First-principles data

Calculations on Si substitution for Hf at the (-111) twin boundary in m-HfO2 (solute on the Hf sublattice 1.8 Å from the boundary plane, charge state 0, coverage one atom per 1.32 nm²) with r²SCAN (remark: not checked against measurements) yield a segregation energy from a substitutional site in bulk HfO2 (negative if bound) of 0.50 eV.